First-principles data

compound & symmetry & system & functional & remark & result \\
\hline
reaction 2 Ni(tmeda)Cl2(g) + 13/3 Al(CH3)3(g) → Ni2Al3(s) + 4/3 AlCl3(g) + 2 tmeda(g) + 13/4 C2H4(g) + 13/2 CH4(g) & - & tmeda: tetramethylethylenediamine & rev-vdW-DF2 & this method missed its lab check, putting depositions too far uphill & ZPE-uncorrected reaction energy (electronic energies only) -6.89 eV; Gibbs free energy of reaction at 200 °C and 1 bar partial pressure of each gas -10.34 eV; Gibbs free energy of reaction at 300 °C and 1 bar partial pressure of each gas -11.02 eV; Gibbs free energy of reaction at 400 °C and 1 bar partial pressure of each gas -11.68 eV \\
CH2 adsorbed on Mo(110) precovered with 1.1 PhMe per nm² & - & 1.75 nm² cell & r2SCAN+rVV10//rev-vdW-DF2 & the same calculation in rev-vdW-DF2 missed its lab check on clean surfaces & formation energy ΔE$_f$ with respect to gaseous CH$_4$ and H$_2$ 0.19 eV \\
NiF2(110) & - & ligand transfer F* + AlCl(CH3)2 → Cl* + AlF(CH3)2, which hands Cl to a top Ni atom (originally bonded to 5 F), 1.20 nm² cell & r2SCAN+rVV10 & not checked against measurements; the ligand ends on another atom & reaction energy from the strongest-bound state located to the separated products 2.33 eV \\
amorphous InGaZnO4 & - & reaction Zn-O + H2 → Zn-H + H-O of one molecule with one Zn-O bond, at one 1.99 Å bond picked for a low product, with the attacked Zn bonded to 4 O, and the leaving O to 1 Ga, 1 Zn and 1 In at angles of 100° and 116° to the bond & r2SCAN on r2SCAN+rVV10 geometries & not checked against measurements; a learned potential made the glass; other bonds change too; the search is unsure in glasses with a metal; includes a lasting rearrangement of the glass & E(pre-reaction complex) − E(empty glass) − E(free molecule) 0.93 eV \\
monoclinic gallium(III) oxide & - & defect pair of an O vacancy and a Hf substitutional on Ga, on the Ga site with 6 O neighbours at a mean 2.00 Å and the O site with 3 Ga neighbours at a mean 1.87 Å, net spin 1 μB at charge +2 and 0 μB at charge +1, in a metastable form at charge +2 & HSE06 + one-dimensional multiphonon theory & one charge is never the lowest (negative U); the pair isn't bound at some charges; the host also self-traps holes; the repulsion is overstated; such values missed their lab check badly, and real capture can be far faster & σ$_p$(T = 300 K) for direct multiphonon capture of a hole at a defect of charge +1 2.8e-20 cm²; σ$_p$(T = 150 K) for direct multiphonon capture of a hole at a defect of charge +1 9.1e-22 cm²; σ$_p$(T = 450 K) for direct multiphonon capture of a hole at a defect of charge +1 1.3e-19 cm²; direct multiphonon hole capture coefficient at 300 K for the defect in charge state +1 1.7e-13 cm³/s; activation energy of the hole capture cross section near 300 K for charge state +1 0.11 eV \\
interstitial H near the Ge(001)/SiO$_2$ interface & - & 7.2 Å into the Ge from interface 2, bonded to 2 Ge at charge +1, bonded to 1 Ge at charge -1 & r2SCAN & one site in one model; a metastable level in HSE06; the same calculation in HSE06 missed its lab check & trap energy E$_T$ − E$_V$ for the +1/0 transition, referenced to the Ge valence band 0.23 eV; trap energy E$_T$ − E$_V$ for the 0/-1 transition, referenced to the Ge valence band 0.16 eV \\
MgZnSe$_2$ & P$\bar{4}$m2, #115 & C substitutional on Se, an ordered alloy & r2SCAN+rVV10 & this charge state isn't settled & d$_{NN}$(C–Se) at q = +2 1.87 Å; C displacement from the ideal lattice site, charge state +2 1.43 Å; d$_{NN}$(C–Zn) at q = 0 2.03 Å; C displacement from the ideal lattice site, charge state 0 0.16 Å \\
TaBr adsorbed on Si-terminated TaSi2(10-12) precovered with 3.9 Cl per nm² & - & 1.53 nm² cell & rev-vdW-DF2 & this method missed its lab check on clean surfaces; the layer rearranges into a higher form than its reference, and a lower one may exist & formation energy (reference species: Ta(s), HBr(g), H$_2$(g)) -1.60 eV; weakening of adsorption relative to the clean surface (positive if weaker) 0.14 eV \\
cleavage of the Si–Si bond in the Si cluster model SiH(SiH$_3$)F-SiH$_3$ by aqueous NH$_2$O⁻ & - & 3 further explicit waters, etchant at 1 mol/L, an alternative to the lowest path found, associative path & PBE0-D3(BJ)/SMD//B3LYP-D4 & this method missed its lab check; rough, as a constrained structure stands in for a saddle & overall free-energy barrier ΔG‡ (25 °C, largest climb from the reactants or any earlier minimum) 65.4 kJ/mol \\
IrAl (CsCl prototype), Σ5 (310)[001] symmetric tilt GB, Ni on Ir site & - & one solute atom per 0.85 nm² & RPBE & not checked against measurements & Rice-Wang change in work of separation per solute atom, solute at its most stable site on either fracture surface (negative if embrittling) -0.04 eV \\
zinc blende silicon carbide & - & Pt in an interstitial position, charge +2 & HSE06 & from a small supercell, whose images affect the defect strongly & on-site IFC of Pt (softest axis) 16.0 eV/Å²; intermediate principal value of the onsite force-constant tensor Φ$_{ii}$ of the platinum atom 32.8 eV/Å²; on-site force constant of Pt along the stiffest direction 42.2 eV/Å² \\
excess sulfur atom in a-WSi$_2$ & - & mean over cells, without zero-point energy & r2SCAN & not checked against measurements; for H in metallic glasses such barriers are mostly above the measured ones; a learned potential made the glass & per-atom permeation barrier with respect to gaseous triplet S$_2$ 2.62 eV \\
Au & Fm-3m & dissolved Na & r2SCAN & this method missed its lab check on differences between solutes & activation energy for vacancy-mediated diffusion at equilibrium, referenced to the most stable site 0.88 eV \\
gaseous CoCp(NH3) & - & name: ammine(cyclopentadienyl)cobalt & binary-encounter-Bethe (BEB) theory on G0W0 levels//ωB97X-D3(BJ) & not checked against measurements & total electron ionization (EI) cross-section maximum 22.0 Å²; electron impact energy at maximum σ$_{ion}$ 78 eV \\
amorphous oxide with a metal composition of In:Ga:Zn = 3:2:1 & - & In atom (bonded to 5 O; 3.20 Å from the defect) at an O vacancy (charge 0; the missing O was bonded to 3 In and 1 Zn; nearest metals In at 1.9 Å, Zn at 1.9 Å, In at 2.1 Å, In at 3.2 Å and Zn at 3.5 Å) & HSE06 on r2SCAN geometries & such values missed their lab check, which had only other elements; a learned potential made the glass; it may ionize in a larger cell & ¹¹⁵In NMR quadrupolar coupling parameter C_Q 340 MHz \\
gas-phase ligand exchange between SiH$_2$(CH$_3$)$_2$ and BH$_3$ to form SiH$_3$CH$_3$ and BH$_2$CH$_3$ & - & - & PBE0-D3(BJ)//ωB97X-D3(BJ) & not checked against measurements & enthalpy barrier at 298 K with respect to the free reactants on the singlet potential energy surface 31.1 kJ/mol \\